Computed values

Q: What does DFT-r2SCAN give for triclinic Dy15AsO24 in P1, no. 1?
A: The mass density is 8.05 g/cm³ and the energy relative to competing phases is 45 meV/atom.

Task: estimate the DFT-r2SCAN result for cubic Pd2ZrSc in Fm-3m, no. 225.
Answer: mass density 7.93 g/cm³, energy relative to competing phases 56 meV/atom, cohesive energy 5.22 eV per atom and electronic density of states at the Fermi level N(EF) 0.81 per eV per atom

Q: What does DFT-r2SCAN give for Ag2SnF8 in C2/m?
A: The atomic volume is 14.0 Å3/atom.

Q: What does DFT-r2SCAN give for Mg2HfTi2CN4 in C2/m?
A: The atomic volume is 10.4 Å3/atom.